Relaxed structures from a DFT study of Si on P's site at the P core of the perfect 60° dislocation in InP (F-43m)

They can include metastable forms and reference structures, such as a clean host or a free molecule. Learned potentials proposed many of the starting structures, and made any amorphous part.

The defect in the dipole's cell (In288P287Si, charge +1), relaxed in r2SCAN:
576
Lattice="19.6787 -20.5315 -0.9592 23.5939 20.5315 0.4259 0 0 16.707" pbc="T T T"
P 25.749 -0.472 -0.317
P 23.924 -3.843 -0.031
In 19.033 -2.972 -0.02
In 26.337 -2.987 -0.032
P 21.704 -7.251 0.141
In 24.11 -6.403 0.111
P 16.681 -3.866 0.095
P 31.575 -3.56 0.104
P 21.52 -17.53 0.198
In 23.971 -16.653 0.193
P 24.137 -14.085 0.222
In 26.576 -13.239 0.237
P 26.638 -10.655 0.204
In 21.773 -9.813 0.205
In 29.072 -9.786 0.233
P 29.087 -7.176 0.154
In 16.888 -6.415 0.224
In 31.517 -6.214 0.204
P 11.257 -0.9 0.238
In 16.814 -16.688 0.255
P 16.954 -14.134 0.324
In 19.345 -13.241 0.253
P 19.376 -10.683 0.259
In 12.038 -3.367 0.346
In 14.616 -9.863 0.389
P 14.536 -7.329 0.409
In 34.209 -2.889 0.407
P 12.239 -10.733 0.516
In 9.821 -6.834 0.552
P 9.786 -4.373 0.623
P 42.163 -0.467 0.573
In 37.487 0.429 0.604
P 7.381 -7.403 0.721
P 35.011 -0.415 0.683
P 38.009 2.95 0.755
In 5.338 -2.942 0.884
In 33.449 4.052 0.928
In 35.859 7.282 0.874
P 33.44 6.557 0.985
P 5.9 -0.416 1.076
In 1.346 0.466 1.102
P 31.091 3.169 1.059
In 30.991 10.619 1.078
In 8.309 0.503 1.193
P 9.15 2.973 1.16
In 28.647 7.32 1.162
P 28.593 9.84 1.186
In 11.738 3.659 1.338
P 11.761 6.287 1.29
P 26.295 6.407 1.3
In 14.185 7.228 1.345
P 14.205 9.84 1.273
P 21.482 9.811 1.34
In 16.646 10.68 1.333
In 23.88 10.69 1.297
P 23.947 13.246 1.329
P 16.728 13.262 1.33
In 26.339 14.147 1.272
In 26.436 3.866 1.36
P 19.109 6.391 1.397
In 21.515 7.251 1.374
In 19.177 14.095 1.362
P 19.412 16.657 1.426
P 26.531 16.699 1.361
In 21.873 17.546 1.426
P 16.846 2.961 1.484
P 24.094 2.953 1.481
In 19.259 3.828 1.496
P 14.847 -0.517 1.714
P 29.314 -0.419 1.733
In 17.234 0.413 1.714
In 24.513 0.424 1.736
P 22.145 -0.463 1.761
In 22.653 -2.988 2.033
In 31.424 0.85 2.028
P 20.268 -3.847 2.078
P 27.674 -3.796 2.091
In 30.118 -2.89 2.132
P 25.369 -7.234 2.211
In 20.479 -6.4 2.223
In 27.792 -6.372 2.227
In 15.453 -3.011 2.162
P 17.944 -17.572 2.335
In 20.36 -16.658 2.293
P 20.525 -14.098 2.337
In 22.939 -13.225 2.31
P 22.989 -10.66 2.295
P 30.275 -10.696 2.338
In 25.408 -9.807 2.286
P 18.099 -7.272 2.305
P 32.731 -7.147 2.317
Si 10.144 -0.898 2.283
In 15.807 -13.246 2.421
In 18.185 -9.822 2.351
P 15.807 -10.707 2.46
In 13.333 -6.496 2.509
In 35.207 -6.38 2.456
P 13.164 -3.962 2.525
P 35.399 -3.804 2.503
In 11.046 -9.941 2.629
In 8.886 -3.171 2.647
In 37.921 -2.992 2.559
P 10.995 -7.432 2.691
P 38.583 -0.488 2.686
In 41.038 0.429 2.666
In 6.304 -6.436 2.819
In 34.057 0.676 2.812
P 6.472 -3.9 2.892
In 36.954 3.909 2.856
P 37.016 6.434 2.947
P 34.56 3.157 2.995
In 32.256 7.356 3.091
P 2.488 -0.426 3.19
P 5.483 3.006 3.245
In 29.913 4.035 3.16
P 29.864 6.542 3.238
P 32.211 9.868 3.157
In 4.965 0.466 3.252
In 7.976 3.837 3.267
P 8.1 6.413 3.299
In 27.447 10.725 3.288
In 13.005 10.765 3.346
P 27.497 13.265 3.337
In 10.56 7.225 3.361
In 25.111 7.281 3.393
P 17.867 9.827 3.427
P 25.068 9.832 3.378
In 20.289 10.675 3.43
P 20.372 13.239 3.446
In 22.789 14.117 3.429
P 13.143 2.928 3.46
P 27.639 3.007 3.454
In 15.58 3.831 3.541
P 15.458 6.405 3.451
P 22.731 6.398 3.466
In 17.886 7.255 3.476
P 23.029 16.673 3.505
In 25.453 17.59 3.479
P 20.509 2.972 3.604
In 22.892 3.844 3.557
P 18.529 -0.449 3.827
In 13.621 0.409 3.755
In 20.909 0.431 3.816
In 28.069 0.498 3.783
P 25.749 -0.469 3.859
P 23.924 -3.841 4.144
In 19.038 -2.97 4.144
In 26.338 -2.985 4.144
P 16.691 -3.876 4.245
P 11.302 -0.632 4.169
P 21.705 -7.251 4.316
P 29.088 -7.174 4.334
In 24.111 -6.402 4.287
P 31.575 -3.558 4.282
P 21.525 -17.529 4.375
In 16.813 -16.685 4.431
In 23.977 -16.644 4.372
P 24.138 -14.079 4.4
In 19.345 -13.238 4.43
In 26.579 -13.236 4.423
P 19.376 -10.681 4.435
P 26.64 -10.653 4.384
In 21.775 -9.812 4.382
In 29.074 -9.783 4.415
In 16.896 -6.422 4.393
In 31.517 -6.212 4.382
P 16.954 -14.131 4.499
In 14.621 -9.863 4.557
P 14.544 -7.331 4.569
In 11.983 -3.096 4.643
In 34.209 -2.889 4.584
P 12.246 -10.732 4.696
P 42.169 -0.464 4.748
In 9.796 -6.575 4.773
In 37.486 0.431 4.78
P 7.397 -7.327 4.908
P 9.703 -4.069 4.87
P 35.012 -0.415 4.861
P 38.009 2.951 4.931
In 5.488 -2.917 5.009
In 33.448 4.056 5.106
In 35.858 7.284 5.051
P 6.388 -0.459 5.184
P 31.09 3.173 5.237
P 33.44 6.561 5.164
In 1.351 0.464 5.274
P 9.293 2.956 5.342
In 28.659 7.349 5.339
In 31.013 10.685 5.257
In 9.106 0.398 5.363
P 28.617 9.874 5.366
In 26.374 14.164 5.439
In 11.836 3.721 5.524
In 26.443 3.88 5.537
P 11.788 6.33 5.47
P 26.309 6.424 5.477
In 14.21 7.254 5.527
P 21.494 9.823 5.517
P 14.215 9.859 5.451
In 16.655 10.693 5.511
In 23.893 10.702 5.473
P 16.734 13.272 5.507
P 23.975 13.26 5.502
In 19.184 14.101 5.538
P 26.643 16.713 5.517
P 19.119 6.406 5.575
In 21.526 7.263 5.552
P 19.419 16.661 5.602
In 21.88 17.548 5.6
P 16.862 2.98 5.662
P 24.101 2.963 5.658
In 19.273 3.845 5.675
P 14.945 -0.515 5.824
P 22.151 -0.455 5.939
P 29.311 -0.416 5.912
In 17.297 0.439 5.887
In 24.519 0.432 5.914
P 20.269 -3.842 6.248
In 22.654 -2.981 6.206
In 31.422 0.853 6.203
P 27.673 -3.795 6.269
In 15.492 -3.014 6.318
In 30.117 -2.889 6.31
P 25.368 -7.233 6.388
In 20.48 -6.395 6.397
In 27.791 -6.371 6.406
P 17.946 -17.572 6.508
In 20.36 -16.654 6.464
P 20.525 -14.096 6.513
In 22.939 -13.224 6.488
P 22.989 -10.659 6.472
P 30.276 -10.698 6.519
In 18.186 -9.821 6.526
In 25.409 -9.807 6.465
P 18.102 -7.271 6.479
P 32.731 -7.146 6.494
In 15.807 -13.243 6.595
P 15.809 -10.704 6.632
In 35.207 -6.38 6.633
In 13.349 -6.496 6.662
P 13.206 -3.966 6.668
P 35.399 -3.804 6.679
In 37.921 -2.993 6.733
In 11.04 -9.904 6.782
P 10.994 -7.39 6.835
In 41.038 0.429 6.837
P 38.584 -0.489 6.859
In 6.281 -6.436 7.02
In 34.054 0.677 6.988
In 36.953 3.91 7.032
P 6.373 -3.896 7.141
In 8.773 -3.175 7.063
P 37.017 6.436 7.122
P 34.56 3.158 7.171
P 2.591 -0.433 7.299
In 5.121 0.428 7.268
In 29.915 4.043 7.338
In 32.257 7.372 7.266
P 32.213 9.885 7.33
P 5.518 2.986 7.391
In 8.011 3.794 7.442
P 29.867 6.552 7.415
P 8.116 6.383 7.461
In 10.566 7.222 7.548
In 27.446 10.726 7.468
In 13.005 10.765 7.527
P 27.481 13.265 7.527
P 9.578 -0.753 7.572
P 13.147 2.87 7.631
P 27.641 3.013 7.632
P 15.457 6.392 7.629
P 22.734 6.401 7.644
In 25.114 7.284 7.57
P 17.868 9.826 7.604
P 25.069 9.833 7.556
In 20.291 10.677 7.606
P 20.38 13.242 7.62
In 22.8 14.121 7.597
In 25.499 17.593 7.607
In 15.567 3.81 7.723
In 22.894 3.848 7.735
In 17.882 7.252 7.655
P 23.062 16.677 7.662
In 13.607 0.303 7.807
P 20.513 2.976 7.783
P 25.748 -0.463 8.04
P 18.543 -0.444 8.013
In 20.919 0.436 8
In 28.069 0.503 7.962
P 23.922 -3.835 8.32
In 19.046 -2.968 8.32
In 26.337 -2.98 8.321
P 16.701 -3.874 8.422
P 21.536 -17.536 8.535
In 23.992 -16.671 8.524
P 21.704 -7.245 8.492
P 29.086 -7.178 8.511
In 24.109 -6.395 8.462
P 31.574 -3.56 8.459
In 16.814 -16.686 8.603
P 24.143 -14.099 8.565
In 26.585 -13.258 8.585
In 19.344 -13.236 8.605
P 19.377 -10.679 8.61
P 26.641 -10.668 8.556
In 21.773 -9.807 8.556
In 29.072 -9.789 8.594
In 16.9 -6.418 8.568
In 31.516 -6.215 8.56
P 16.955 -14.133 8.67
In 14.621 -9.86 8.728
P 14.546 -7.328 8.735
P 11.468 -0.689 8.681
In 12.083 -3.142 8.806
In 34.207 -2.891 8.76
P 12.24 -10.716 8.85
P 42.203 -0.468 8.897
In 9.82 -6.637 8.961
P 35.008 -0.417 9.035
In 37.482 0.427 8.951
P 7.404 -7.336 9.089
P 9.807 -4.147 9.111
P 38.011 2.945 9.102
In 35.856 7.297 9.217
In 5.359 -2.934 9.256
In 33.449 4.059 9.28
P 33.44 6.565 9.336
In 1.404 0.453 9.386
P 31.092 3.173 9.412
In 31.011 10.677 9.437
P 6.074 -0.448 9.465
In 28.657 7.346 9.517
P 28.615 9.87 9.544
In 8.575 0.421 9.578
P 9.225 2.921 9.557
P 11.775 6.275 9.643
P 14.209 9.841 9.627
In 26.345 14.152 9.628
In 11.8 3.637 9.69
In 26.441 3.878 9.715
P 26.307 6.422 9.655
In 14.19 7.23 9.7
In 21.52 7.257 9.729
P 21.486 9.817 9.695
In 16.648 10.684 9.686
In 23.885 10.694 9.651
P 16.732 13.265 9.681
P 23.953 13.251 9.684
In 19.183 14.098 9.71
P 26.549 16.702 9.718
P 16.855 2.97 9.842
P 24.098 2.962 9.837
P 19.114 6.4 9.753
P 19.426 16.659 9.769
In 21.892 17.548 9.752
In 19.263 3.838 9.852
P 14.934 -0.532 9.979
P 22.143 -0.454 10.13
P 29.313 -0.415 10.088
In 17.278 0.425 10.066
In 24.513 0.432 10.097
P 20.271 -3.84 10.429
P 27.672 -3.794 10.445
In 22.655 -2.981 10.386
In 31.424 0.854 10.383
In 15.506 -3.008 10.503
In 30.117 -2.888 10.487
In 20.363 -16.662 10.627
In 22.938 -13.228 10.649
P 22.986 -10.66 10.643
In 25.405 -9.804 10.63
P 25.366 -7.231 10.56
In 20.481 -6.394 10.576
In 27.79 -6.37 10.581
P 17.947 -17.574 10.679
P 20.524 -14.101 10.683
P 30.275 -10.715 10.693
In 18.188 -9.82 10.703
P 18.102 -7.269 10.657
P 32.73 -7.154 10.67
In 15.812 -13.252 10.768
P 15.814 -10.714 10.798
In 13.363 -6.522 10.846
In 35.206 -6.385 10.808
P 13.239 -4.003 10.864
P 35.401 -3.808 10.852
In 37.925 -2.995 10.901
In 11.047 -9.937 10.961
P 11.013 -7.429 11.024
P 38.591 -0.491 11.025
In 41.048 0.425 10.986
In 6.28 -6.45 11.198
In 8.775 -3.187 11.225
In 34.058 0.675 11.164
In 36.957 3.904 11.201
P 6.375 -3.913 11.321
P 34.562 3.156 11.344
P 37.02 6.428 11.282
In 32.256 7.361 11.441
P 2.458 -0.43 11.513
In 4.917 0.469 11.535
In 29.913 4.037 11.513
P 32.214 9.873 11.507
P 5.48 2.998 11.587
In 7.983 3.807 11.638
P 8.101 6.39 11.646
P 29.865 6.545 11.591
In 27.441 10.719 11.646
P 9.538 -0.752 11.665
In 10.564 7.197 11.718
In 25.107 7.278 11.747
P 25.062 9.827 11.733
In 13.002 10.755 11.701
P 27.477 13.258 11.704
P 13.128 2.847 11.807
P 27.64 3.008 11.807
P 15.445 6.378 11.804
P 22.727 6.394 11.821
In 17.87 7.24 11.831
P 17.858 9.814 11.78
In 20.279 10.667 11.783
P 20.361 13.232 11.798
In 22.777 14.112 11.778
P 23.007 16.668 11.849
In 25.425 17.588 11.813
In 13.553 0.272 11.944
In 15.544 3.795 11.895
In 22.885 3.841 11.914
P 20.501 2.97 11.962
In 28.068 0.499 12.138
P 25.748 -0.468 12.217
P 18.507 -0.448 12.209
In 20.89 0.43 12.187
P 23.92 -3.84 12.5
In 19.049 -2.967 12.503
In 26.335 -2.985 12.499
In 24.108 -6.402 12.64
P 16.707 -3.871 12.611
P 31.578 -3.56 12.634
P 21.513 -17.53 12.717
In 23.961 -16.637 12.705
P 24.131 -14.073 12.742
P 26.636 -10.643 12.727
In 21.772 -9.813 12.733
P 21.701 -7.251 12.671
P 29.088 -7.176 12.685
In 16.905 -6.417 12.749
In 31.518 -6.214 12.734
In 16.818 -16.69 12.78
In 19.346 -13.242 12.781
In 26.569 -13.222 12.752
P 19.373 -10.682 12.79
In 29.074 -9.787 12.763
P 11.409 -0.674 12.842
P 16.954 -14.134 12.851
In 14.634 -9.893 12.903
P 14.568 -7.367 12.904
In 12.056 -3.129 12.948
In 34.215 -2.889 12.935
P 12.258 -10.764 13.013
In 9.818 -6.66 13.129
P 42.135 -0.469 13.086
In 37.5 0.428 13.125
P 35.022 -0.416 13.209
P 7.401 -7.354 13.264
P 9.8 -4.17 13.268
P 38.012 2.951 13.28
In 5.334 -2.94 13.419
In 35.864 7.257 13.388
In 33.448 4.048 13.454
P 33.44 6.551 13.51
P 6.018 -0.452 13.638
In 1.301 0.472 13.591
P 31.091 3.163 13.585
In 31.01 10.66 13.613
In 8.546 0.364 13.702
P 9.192 2.882 13.735
In 28.654 7.337 13.693
P 28.611 9.861 13.72
P 11.764 6.25 13.822
P 26.303 6.415 13.83
P 14.202 9.828 13.805
In 23.874 10.686 13.827
In 26.334 14.142 13.803
In 11.761 3.601 13.855
In 26.439 3.872 13.89
P 19.101 6.385 13.929
In 14.178 7.214 13.875
In 21.508 7.246 13.906
P 21.476 9.807 13.87
In 16.641 10.674 13.864
P 23.941 13.243 13.859
P 16.723 13.256 13.86
In 19.171 14.091 13.89
P 26.528 16.693 13.89
In 21.857 17.543 13.945
P 16.828 2.954 14.019
P 24.096 2.956 14.012
In 19.243 3.821 14.03
P 19.401 16.652 13.952
P 14.819 -0.538 14.221
P 22.141 -0.461 14.301
P 29.314 -0.42 14.263
In 17.199 0.403 14.255
In 24.51 0.426 14.271
P 20.264 -3.843 14.615
P 27.673 -3.797 14.62
In 22.65 -2.987 14.567
In 31.429 0.842 14.55
P 25.367 -7.234 14.74
In 15.506 -2.999 14.685
In 30.118 -2.892 14.661
In 20.359 -16.661 14.818
In 22.938 -13.226 14.839
P 22.987 -10.66 14.825
In 25.406 -9.807 14.814
P 18.097 -7.269 14.843
P 32.729 -7.152 14.846
In 20.478 -6.397 14.756
In 27.791 -6.373 14.756
P 17.943 -17.574 14.863
P 20.524 -14.101 14.866
P 30.274 -10.707 14.866
In 18.183 -9.821 14.884
In 15.808 -13.248 14.953
P 15.806 -10.708 14.996
In 13.371 -6.573 15.001
In 35.204 -6.384 14.986
P 13.257 -4.053 14.966
P 35.397 -3.807 15.033
In 11.057 -10.005 15.116
In 37.918 -2.993 15.089
P 11.035 -7.508 15.154
P 38.583 -0.489 15.215
In 41.037 0.427 15.195
In 34.063 0.674 15.337
In 6.266 -6.478 15.369
In 8.728 -3.268 15.374
In 36.956 3.906 15.385
P 6.325 -3.943 15.483
P 34.561 3.156 15.523
P 37.016 6.433 15.475
In 32.252 7.341 15.615
P 2.406 -0.426 15.681
In 4.843 0.497 15.675
In 29.912 4.025 15.688
P 32.212 9.85 15.68
P 5.459 3.015 15.753
In 7.951 3.857 15.775
P 8.088 6.429 15.803
P 29.86 6.532 15.766
In 27.431 10.707 15.819
P 9.321 -0.805 15.874
In 10.556 7.208 15.881
In 25.103 7.271 15.922
P 25.054 9.819 15.907
In 13.002 10.758 15.875
P 27.461 13.243 15.877
P 13.084 2.836 16.01
P 27.637 3.002 15.983
P 15.433 6.363 15.983
P 22.723 6.388 15.995
In 17.862 7.229 16.008
P 17.853 9.805 15.957
In 20.275 10.662 15.961
P 20.358 13.227 15.976
In 22.774 14.108 15.957
P 23.001 16.665 16.028
In 25.418 17.586 15.991
P 20.501 2.964 16.133
In 15.528 3.778 16.078
In 22.884 3.836 16.087
In 13.533 0.299 16.278
In 28.069 0.494 16.313
P 18.502 -0.454 16.369
In 20.887 0.424 16.354
